Q: What does HSE give for Mn2FeO4 (C2/c)?
A: The calculated band gap E_g is 2.1 eV.